DFT results

Ti substituting for Al at the Σ5 (210)[001] symmetric tilt grain boundary in L12 Al3Sc, 2.68 solute atoms per nm² by r²SCAN (remark: the functionals differ on the solute's moment) => magnetic moment of the Ti solute 0.77 μB